Ti2AgCu3 in #156 by DFT (r2SCAN) → theoretical band gap 0.00 eV
KAuO2 in #63 by DFT (PBE) → theoretical band gap 1.40 eV